Calculated properties

Crystal; System; Method; Energy cost of deforming the sheet [eV]
one Zr atom on free-standing pristine monolayer 1T-PtS2; at the transition state for passing through; r2SCAN+rVV10; 5.68